Task: estimate the r2SCAN result for Nd3Pd6Sb5 in Pmmn, orthorhombic.
Answer: atomic volume 22 A^3/atom

Task: estimate the optB86b-vdW result for Tb2CI2 in P-3m1.
Answer: atomic volume 27 A^3/atom